Calculations on SnSi2Ge3 (Cmc21) with DFT-LDA yield a volume of 23.1 Å³/atom.
Calculations on the A-type Sc2O3(0001) surface (16.7 Å film) with GGA-PBE yield an ionization potential of 6.88 eV.
With GGA-PBEsol, we obtain for monoclinic Zn2InGa3Te8 (C2, monoclinic) a density of 5.766 g/cm³, a mean distance to the nearest neighbour of 2.649 Å, a lattice constant a of 8.427 Å, a lattice constant b of 11.94 Å, a lattice constant c of 8.445 Å and a β of the conventional cell of 90.01 °.
Calculations on the (0001) surface of LiMg2 (P63/mmc) (22.7 Å film) with PBE+D3(BJ) yield a surface energy of 0.93 J/m2.
With r²SCAN, we obtain for trigonal In2AlSbAs2 (P3m1, trigonal) (remark: doubtful: it includes the strain energy of another functional's geometry) a formation energy of -0.34 eV/atom.
With GGA-PBE, we obtain for a v_{W} (q = 0) center in orthorhombic TaW2Si6 (Fmmm, orthorhombic) (27-atom cell, from the pure elements) a formation energy of 3.70 eV.
Calculations on orthorhombic PtPd5Si3 (Amm2, orthorhombic) with r²SCAN yield a density of states within about 0.4 eV of the Fermi level of 0.210 states/eV per atom.
Calculations on a two-dimensional structure of orthorhombic SnO (Pmn21, orthorhombic) (2 layers) with DFT-LDA yield an electron affinity of 3.43 eV. Experiment gives SnO (P4/nmm) an electron affinity of 3.8 eV (printed film about 4 nm thick, UPS).